First-principles data

Formula, System, Method, Remark, "Zr 3d5/2 core ionization energy (relative to the vacuum level of the surface with no adsorbate, calibrated using one experimental peak) [eV]"
clean m-ZrO2(-111), "surface Zr atom (bonded to 6 O, and to N of the adsorbate; 0.9 Å below the adsorbate-free surface's top heavy atom; one of 2 alike) beside intact adsorbed HfCp(NMe2)3, coverage 0.75 per nm²", PBEsol ΔSCF on r²SCAN+rVV10 geometries, "its lab check passed, but had no case like this; its calibration, in a metal, may not carry over; less sure for a transition metal in a compound", 186.13